DFT results

Formula & Space group & System & Theory & Remark & Result \\
\hline
Ga2SiS & I-42d & - & r2SCAN meta-GGA & - & E$_{form}$ -0.34 eV per atom \\
Mo$_2$Nb$_6$Hf & - & (001) film, roughly 9 angstroms thick, using the ordered phase's crystallographic axes, outermost niobium atoms replaced by tantalum & r2SCAN meta-GGA & - & DOS within ~0.2 eV of E$_F$ 0.939 states/eV per atom \\
Sc$_5$AsTe$_5$ & C2/m, monoclinic & Lu on the Sc site (site 3 of 3), 1-in-20 replacement & r2SCAN meta-GGA & - & DOS within ~0.4 eV of E$_F$ 0.388 states/eV per atom \\
ordered KSbSe$_{0.5}$Te$_{1.5}$ & P1, triclinic & neutral Se on the Sb site (site 1 of 2), relative to the pure elements, supercell of 32 atoms & HSE06 hybrid DFT & doubtful: it includes the strain energy of another functional's geometry & defect formation energy 1.40 eV \\
NbMoS2Se2 & Cm & sheet, 1 layer & DFT-LDA & doubtful: it includes the strain energy of another functional's geometry & E$_{form}$ -0.92 eV per atom \\
InSbSnS & R3m & (11-20) surface, 7.1 Å film & HISS+SOC & - & IP 5.06 eV \\
PbSnFeLiO$_6$ & R3, rhombohedral & - & LDA+U & doubtful: the result may owe much to the strain of another method's geometry & DOS within ~0.4 eV of E$_F$ 0.310 states/eV per atom; spin polarisation near the Fermi level 33.07 %; maximum site-projected spin moment 3.792 μB \\
ordered KAuSe$_{0.25}$S$_{1.75}$ & Imm2, orthorhombic & - & HSE06 hybrid DFT & - & calculated electronic band gap 2.08 eV \\
Ca4N2ClI & R-3m & (11-20) surface, 9.2 Å film & HSE06 hybrid DFT & - & IP 3.78 eV \\
BiSnAg$_2$Te$_4$ & P2/m, monoclinic & - & HISS & - & DOS within ~0.4 eV of E$_F$ 0.205 states/eV per atom \\
ZrMg$_3$ & P4/mmm, tetragonal & neutral Zr vacancy, Zr-rich limit, 48-atom supercell & DFT (PBEsol) & - & defect formation energy 1.97 eV \\
Ag2CuSbS4 & I-42m & P substituting for S, 1 in 16 & SevenNet-l3i5 (machine-learned potential) & - & energy of substitution 0.83 eV \\